Calculated properties

MS0 run on tetragonal AgBr2Cs3 (space group I4/mmm, no. 139) finished: E_form = -1.3 eV atom⁻¹